[r²SCAN] initially clean Cu(100) surface with Cl at a coverage of 1.0 × 10¹⁴ cm⁻², recoil ejection of CuCl from the surface, kick along the outward normal to the group CuCl as a whole with ligands that it shared with its neighbours, which has 8 Cu-Cu and 3 Cl-Cu bonds to the surface and whose Cu lies 1.67 Å below the highest atom, 1.01 nm² cell at 0 K: mean length of its Cu-Cu bonds to the surface (before the kick) = 2.53 Å, mean length of its Cl-Cu bonds to the surface (before the kick) = 2.47 Å, Cu-Cl bond length within the group (before the kick) = 2.46 Å, total Bader charge of the group (before the kick) = -0.46 e, Bader charge of the kicked Cu (before the kick) = 0.12 e, mean Bader charge of the Cu bonded to it (before the kick) = 0.04 e